Simulation summary

Calculations on the etch step *NH + HF(g) → F (on 1 Al) + *NH-H (HF splitting its H-F bond) on AlN(10-10), with one OH on each top Al and one H on each top N (0.93 nm² cell) with ωB97M-V//r2SCAN+rVV10 (remark: not checked against measurements; the surface is metastable, as it has a lower form) yield a pre-reaction adsorption energy, negative for a bound state of -0.68 eV and a ΔE from the separated reactants to the product of 0.98 eV.
Calculations on the band of the Si-O stretch of O bonded to Si and Zn (one mode per cell) at the reacting site after the step Zn-O-H* + HfCl4 → Zn-O-HfCl3* + HCl (earlier: ZnMe2 binds at O-H and loses Me as CH4, then H2O replaces the grafted group's Me with OH, releasing CH4) on α-cristobalite SiO2(101) with 4.9 single silanols per nm² (1.6 nm² cell) with GGA-PBEsol (remark: not checked against measurements; the product may have lower forms; rough, from few k-points) yield a sum of the two in-plane components of the infrared intensity per cell of 290 km/mol.
Calculations on Ge(OH)3-GeH3 as a germanium cluster model, Ge-Ge bond oxidized by H2O2(aq) with HCl(aq) (3 further explicit waters, etchant at 1 mol/L, its parts already together, multistep oxidation) with ωB97M-V/C-PCM//B3LYP-D4 (remark: this method missed its lab check) yield a Gibbs free energy of the reactant complex relative to the separated reactants at 25 °C of 8.7 kJ mol⁻¹, a ΔG‡ of the first step (concerted Ge–Cl formation and Ge–Ge cleavage) measured from the separated reactants at 25 °C of 41.4 kJ mol⁻¹, a free energy of the bond-cleaved intermediate (no replacement group bound) with respect to the isolated reactants at 25 °C of 23.5 kJ mol⁻¹, a Gibbs energy of the second transition state relative to the separated reactants (2 Ge-O bonds form, Ge-Cl breaks and O-O breaks, 25 °C) of 102.5 kJ/mol and a Gibbs free energy of the product complex relative to the separated reactants at 25 °C of -367.4 kJ mol⁻¹.
Calculations on acetic acid adsorbed on fluorinated bixbyite Y2O3(111), with 9.3 F per nm² (coverage 0.52 per nm², reacted: split into C2H3O2 (on Y) and H (on O), 1 O-H bond opened) with r2SCAN+rVV10 (remark: not checked against measurements; one of several forms of this termination; other products may be lower) yield an E_ads for reactive adsorption from the gas phase (negative if exothermic) of -1.73 eV.
With r2SCAN ΔSCF, we obtain for an O atom (neighbours Ga at 1.84 Å (which has 4 O), Zn at 1.91 Å (4 O), Ga at 1.94 Å (5 O)) in amorphous gallium-zinc oxide (1:2 Ga:Zn) (defect-free, quenched sample 4) (remark: not checked against measurements; a learned potential made the glass) an O 1s binding energy relative to the average for oxygen in the defect-free film of -0.14 eV.
Calculations on wurtzite AlN with Ca on 16.7% of the cation sites and Ge on 16.7% of the cation sites (stress-free, one quasi-random Al32Ca8Ge8N48 cell, uniform polarization reversal through the layered hexagonal structure) with r²SCAN (remark: the same calculation in r2SCAN+rVV10 missed its lab check; real films switch at far lower fields) yield a forward-switching intrinsic Ec, from the steepest gradient of the energy–polarization path of 37.8 MV/cm and an intrinsic switching field from the maximum slope of the energy path, backward of 36.7 MV/cm.
Calculations on the etch step (*C)SiF3 + HF(g) → *CH + SiF4(g) (HF breaking the last Si-C back bond; once the site has reacted with 2 HF) on 4H-SiC(0001) with a monolayer of H (one on each outermost Si atom) (0.98 nm² cell) with RPBE//r2SCAN+rVV10 (remark: r2SCAN+rVV10 missed its lab check on barriers; a higher saddle may lie on the way; on the hexagonally stacked one of this polytype's two terraces; other bonds change too; the saddle covers only a later part of the step) yield an activation energy Ea with respect to the adsorbed reactant state of 1.06 eV and a ΔE‡ measured from the separated reactants of 1.02 eV.
Calculations on Au on Si's site next to interstitial C in diamond cubic Si (space group Fd-3m) (net spin 2 μB at charge +1 and 1 μB at charge 0) with r²SCAN (remark: the same atoms are lower as another defect; the spin is unsure; from an extrapolated curve; such barriers missed their lab check, and real ones can be far lower) yield an electron capture barrier Eb (classical, CCD, initial charge state q = +1) of 1.25 eV.
Calculations on TiBr4/Al-terminated Al3Ti(110) with an H precoverage of 17.1 nm⁻² (1.4 nm² cell) with optB88-vdW//rev-vdW-DF2 (remark: the same calculation in rev-vdW-DF2 missed its lab check on clean surfaces; the program warned about an electronic state; the search may have missed a lower arrangement of the layer; it binds differently on the clean surface) yield an E_ads − E_ads(clean surface), positive if weaker of 0.86 eV.
With HSE, we obtain for an N dangling bond (backed by two Si) with S in place of the N near the interface of SiO2 on Si3N4 (4.4 Å into the amorphous Si3N4 from interface 1) (remark: one site in one model) a net spin moment, q = 0 of 0.00 μB, a nearest-neighbor distance of the S atom, to Si, charge state 0 of 2.099 Å and an intrinsic atomic orbital (IAO) partial charge of S in charge state 0 of -0.42 e.
Calculations on tin substituting for copper at the Σ5 (310)[001] symmetric tilt grain boundary in θ-CuAl2 (one solute atom per 0.91 nm²) with GGA-PBEsol (remark: not checked against measurements) yield an E_seg at the most stable segregation site, relative to a substitutional site in bulk CuAl2 (negative if bound) of -0.24 eV.
Calculations on an Al dopant on a Hf site paired with a Ta dopant on a Hf site (Al(Hf)–Ta(Hf)) in ferroelectric orthorhombic HfO2 (charge -1, spin 1/2, about C1 symmetry, nucleus: O with 1 Ta at 2.11 Å and 3 Hf at 2.12 to 2.26 Å, 2.11 Å from the atom with the most spin) with r2SCAN on HSE06 geometries (remark: the electron may be partly the host's own; in a test radical the isotropic part was over 25% off the all-electron value) yield an isotropic ¹⁷O hyperfine constant A_iso of -2.80 MHz and an axial component of the ¹⁷O hyperfine tensor, (A∥ − A_iso)/2 of -3.45 MHz.